We ran r2SCAN+rVV10 on Pd(111) bonded to ScPO₄(100) (remark: this method failed a lab check: a work of adhesion's change between two substrates) and found that its work of separation (WoS) is 0.780 J m⁻², its adhesion work (no more than twice the surface energy of the metal) is 0.781 J m⁻² and its contact angle is 126 °.
When amorphous DyYO3 on 4H-SiC is calculated with dielectric-dependent PBE0 (remark: a learned potential made the glass; 4f levels left out), the calculated gate dielectric bandgap is 5.49 eV.
When the (130) surface of BaZnOS (Cmcm) is calculated with r2SCAN, the surface energy σ is 0.58 J m⁻².
We ran HSE06 on cubic perovskite TiSrO₃ and found that its calculated Eg is 3.34 eV. In experiments on TiSrO3 (Pm-3m), the band gap is 3.2 eV (298 K).
We ran HSE06 with r2SCAN's spin-orbit shift on a bilayer with antimonene on top of WSi₂N₄ and found that its calculated Eg(WSi₂N₄) is 2.73 eV and its calculated Eg(antimonene) is 1.47 eV.
When Cmcm TiSi2(010) on Pm-3m LaSn3(100) is calculated with r2SCAN+rVV10, the work of interfacial separation is 2.20 J m⁻², the minimum interfacial distance is 2.70 angstrom and the V_CPD is -0.828 eV.
We ran r2SCAN+rVV10 on IrSb (P63/mmc) and found that its formation energy per atom is -0.22 eV per atom.
We ran r2SCAN+rVV10 on the CaF₂(111) (Fm3̄m)/TeO₂(110) (P4₁2₁2) interface and found that its work of interfacial separation is 0.386 J m⁻², its minimum interfacial distance is 2.33 angstrom and its interfacial dipole energy is 0.0915 eV.
When the W(110) (Im3̄m)/TiSi₂(010) (Fddd) interface is calculated with r2SCAN+rVV10, the work of interfacial separation is 4.37 J m⁻², the minimum interfacial distance is 2.42 angstrom and the V_CPD is 0.461 eV.
When the PbTiO₃–LaAlₓGa₁₋ₓO₃ (x = 0.5) heterointerface, coherently strained to (001)-oriented K₀.₅Ag₀.₅Ta₀.₇₅Sb₀.₂₅O₃ is calculated with a dielectric-dependent hybrid + SOC (remark: this method failed a lab check: barrier for electrons), the conduction band discontinuity ΔEc (positive if higher in LaAl₀.₅Ga₀.₅O₃) is 1.97 eV.
We ran r2SCAN+rVV10 on P4/mbm Mo3B2(110) on Fm-3m Mg2Sn(111) (remark: this method failed a lab check: work of separation) and found that its work of interfacial separation is 2.19 J m⁻².
When AlLu on amorphous Al2O3 is calculated with r2SCAN (remark: a learned potential made the glass), the separated-electrode WF is 3.06 eV and the work of separation with slabs frozen at the interface geometry is 2.75 J m⁻².
We ran r2SCAN+rVV10 on the V₃Ge(111) (Pm3̄n)/Lu(0001) (P6₃/mmc) interface, coincidence cell 2 and found that its work of interfacial separation is 3.46 J m⁻², its minimum interfacial distance is 2.71 angstrom and its V_CPD is 0.594 eV.
We ran r2SCAN+rVV10 with HSE06 band edges on P63/mmc K3Sb(0001) on P-3m1 SrMg2As2(0001) and found that its valence band discontinuity ΔEv (positive if higher in K₃Sb) is 0.128 eV and its conduction band discontinuity ΔEc (positive if higher in K₃Sb) is -0.861 eV.
We ran r2SCAN+rVV10 with HSE06 band edges on Pnma Sr2Ge(001) on Fm-3m SrO(100) and found that its valence band discontinuity ΔEv (positive if higher in Sr₂Ge) is 3.61 eV and its conduction band discontinuity ΔEc (positive if higher in Sr₂Ge) is -0.383 eV.
We ran r2SCAN+rVV10 on the CuAl₂(211) (I4/mcm)/Au(111) (Fm3̄m) interface and found that its work of interfacial separation is 2.61 J m⁻², its minimum interfacial distance is 2.47 angstrom and its V_CPD is -1.02 eV.
When the CaS(100) (Fm3̄m)/RuAl₂(001) (Fddd) interface, coincidence cell 2 is calculated with r2SCAN+rVV10, the work of interfacial separation is 0.865 J m⁻², the minimum interfacial distance is 2.58 angstrom and the interfacial dipole energy is -1.83 eV.
When Ru(0001) on BaO-ended BaSnO3(001) (cubic perovskite structure) is calculated with r2SCAN+rVV10, the film–substrate separation is 2.53 angstrom.
We ran r2SCAN+rVV10 on I4/mmm NbPd3(001) on P-3m1 CaMg2Sb2(0001) and found that its minimum interfacial distance is 2.45 angstrom and its interfacial dipole energy is 1.70 eV.
When CaHCl(001) (P4/nmm) deposited on TiO₂(112) (I4₁/amd) is calculated with r2SCAN+rVV10 with HSE06 band edges, the valence band discontinuity ΔEv (positive if higher in CaHCl) is 1.34 eV and the conduction band discontinuity ΔEc (positive if higher in CaHCl) is 2.67 eV.
When a CuAl(101̄) (C2/m)/Al₂O₃(0001) (R3̄c) stack is calculated with r2SCAN+rVV10 with HSE06 band edges (remark: this method failed a lab check: a barrier's change between two metals on one substrate), the barrier height ΦBn is 3.48 eV and the barrier height ΦBp is 4.71 eV.
We ran r2SCAN+rVV10 on the ZrN(100) (Fm3̄m)/K₂PtS₂(001) (Immm) interface (remark: this method failed a lab check: work of separation) and found that its work of interfacial separation is 0.464 J m⁻².
When a TaB₂(0001) (P6/mmm)/Cu₂ZnGeS₄(001) (I4̄2m) stack is calculated with r2SCAN+rVV10 with HSE06 band edges (remark: this method failed a lab check: a barrier's change between two metals on one substrate), the barrier height ΦBn is 0.834 eV and the barrier height ΦBp is 0.827 eV.
We ran r2SCAN on tetragonal Cr₂TbSi₂C (P4/mmm) and found that its modulus of rigidity is 107 GPa and its Young's modulus is 261 GPa.